First-principles data

SrCaCuGe<sub>2</sub>Si in Fmmm, No. 69, substitutional Na on the Ca site, 1 in 4 by HSE06 hybrid DFT → electronic density of states near the Fermi level (within about 0.4 eV) 0.199 states/eV per atom